1. O vacancy near the SiO2 interface on the polar faces of 4H-SiC (model 4), 3.3 Å into the amorphous SiO2 from interface 1, the Si face, (0001), of 4H-SiC against SiO2, total charge 0, reaction: Si-Si + a free H atom → Si• + H-Si, or a bridge of H: r2SCAN+rVV10 (remark: one path at one site in one model; may include a change elsewhere in the stack; a doubtful saddle; no saddle lies above both ends; not checked against measurements) transition-state energy referenced to the bare neutral site and an isolated H atom -0.16 eV